{"formula": "hydroxylated alpha-Al₂O₃ (0001) surface with 15.3 bridging OH groups per square nanometre", "case": "reaction O-AlEt2* + OH → O-AlEt(OH)* + Et (ligand's substitution by a radical; following O-H* + AlEt3 → O-AlEt2* + C2H6; the grafted Al is bonded to one O and one OH of the surface), 1.37 nm² supercell", "xc": "ωB97M-V//r2SCAN+rVV10", "remark": "not checked against measurements", "reaction energy (from the separated reactants to the separated products) [eV]": -2.45}
{"formula": "HfZrO₄", "sg": "Pc", "case": "substitutional C on the O site complexed with substitutional La on the Zr site, polar orthorhombic phase, Hf and Zr in alternate (001) planes, charge 0, spin 1/2, on the O site with 1 Hf and 2 Zr at a mean 2.11 Å, about C1 symmetry, nucleus: O with 2 Hf at 2.05 to 2.15 Å and 1 Zr at 2.14 Å, 2.86 Å from the atom with the most spin", "xc": "PBEsol on HSE06 geometries", "isotropic ¹⁷O hyperfine coupling a [MHz]": -8.64, "axial ¹⁷O hyperfine coupling b (A∥ = a + 2b) [MHz]": -3.28, "quadrupole coupling eQVzz/h of ¹⁷O [MHz]": 1.87, "net spin on the atom (in its Voronoi cell) [electrons]": 0.024}
{"formula": "intermediate of the gas-phase ligand exchange Ir(acac)(CO)2 + TiCl4 → IrCl(CO)2 + Ti(acac)Cl3", "case": "singlet, with both the old and the new bonds; acac: acetylacetonate", "xc": "PBE0-D3(BJ)//ωB97X-D3(BJ)", "remark": "not checked against measurements", "enthalpy at 298 K relative to the separated reactants [kJ/mol]": -45.6}
{"formula": "amorphous In-Ga-Zn oxide (In:Ga:Zn = 2:3:1)", "case": "O atom (bonded to 2 Ga and 1 Zn at 1.83 to 1.99 Å), defect-free, quenched sample 5", "xc": "HSE06 on r2SCAN geometries", "remark": "such values missed their lab check; a learned potential made the glass", "quadrupole coupling C_Q of ¹⁷O [MHz]": -3.30}
{"formula": "H in place of one Ti atom 2.2 Å below the TiN(100) surface", "case": "H sits at the side of the vacancy, whose formation is included", "xc": "rev-vdW-DF2", "height of H above the clean surface's top atoms [Å]": -1.06, "displacement of H from the lattice site [Å]": 1.14, "distance from H to the nearest N [Å]": 1.05, "Bader charge of H [e]": 0.42, "largest displacement of a host atom [Å]": 0.06}
{"formula": "interstitial hydrogen near the interface between amorphous La₂O₃ and the underlying amorphous SiO₂", "case": "site 2.8 Å deep on the a-La₂O₃ side of interface 1, coordination 1 La + 1 O for q = +1, 4 La for q = -1, EF at the a-La₂O₃ VBM, chemical potential from molecular H₂", "xc": "DFT-r2SCAN", "remark": "one site in one model; not converged with the cell's size; its depth differs with its charge; not checked against measurements", "formation energy (charge -1) [eV]": 2.48}
{"formula": "amorphous SiO2 with 4.1 OH per nm²", "case": "reaction O-H* + O-VCl3* → (O)2VCl2* + HCl (later ligand exchange; following O-H* + VCl4 → O-VCl3* + HCl; the grafted V is bonded to one O and one OH of the surface), 1.45 nm² cell", "xc": "RPBE//r2SCAN+rVV10", "remark": "r2SCAN+rVV10 missed its lab check on barriers; one patch of a glass that a learned potential made", "activation barrier [eV]": 0.81, "reverse barrier (from the adsorbed products) [eV]": 0.52}
{"formula": "4H-SiC", "sg": "P6₃mc", "case": "Fe interstitial defect, 4H structure, charge-neutral, spin moment 2 μB", "xc": "HSE06 (partly with r2SCAN force constants) + T-matrix", "remark": "not checked against measurements; leaves out scattering by the defect's spin or reorientation; from a small supercell, whose images affect the defect strongly", "lowest resonant phonon-scattering frequency (sharp or broad, from the scattering phase shifts) [THz]": 2.8}
{"formula": "an N vacancy with added 2 H near the interface of pseudomorphic Al0.25Ga0.75N on GaN(0001)", "case": "1.6 Å into the GaN from interface 1, the Ga face, (0001), of GaN against Al0.25Ga0.75N", "xc": "DFT-r2SCAN", "remark": "one site in one model; not checked against measurements", "binding energy (positive if bound) relative to 2 separate atoms of interstitial H 5.3 Å into the GaN (Fermi level at mid-gap of GaN) [eV]": 1.91, "binding energy (positive if bound) relative to 2 separate atoms of interstitial H 5.3 Å into the GaN (Fermi level at the CBM of GaN) [eV]": 3.85}
{"formula": "the reaction CH3CH2CH2N(CH3)CH3* → CH3CHCH2N(CH3)CH3* + H* on Al/Cu-terminated θ-CuAl2(101)", "xc": "RPBE//rev-vdW-DF2", "remark": "not checked against measurements", "reaction energy (each species adsorbed separately) [eV]": 0.67}
{"formula": "interstitial O in amorphous In-Ga-Zn-O with an In:Ga:Zn atomic ratio of 3:1:2", "case": "avg. over sites", "xc": "HSE06 + transition-state theory with r2SCAN prefactors", "remark": "a learned potential made the glass; not checked against measurements; it may sooner change its charge at some sites; a lower hop is often missed; leaves out hops that are too fast for the theory, which lowers the mean", "log10 of the lowest-barrier hop's rate per second (charge -2, the spare oxide ion moves on, at 100 °C)": 3.4, "log10 of the lowest-barrier hop's rate per second (charge -2, the spare oxide ion moves on, at 250 °C)": 6.1, "log10 of the lowest-barrier hop's rate per second (charge -2, the spare oxide ion moves on, at 400 °C)": 7.6}
{"formula": "clean (110) surface of molybdenum", "case": "band of the rock of CH3 bonded to C (mixed with the C-C stretch of CH3 bonded to C; the 3rd highest in wavenumber of 8 such; 2 modes per cell) at the reacting site after the step SiH3(NiPr2) → SiH3* + NiPr2*, 1.1 nm² surface cell", "xc": "r2SCAN+rVV10", "remark": "the product may have lower forms", "share of the named motion in the band [%]": 62}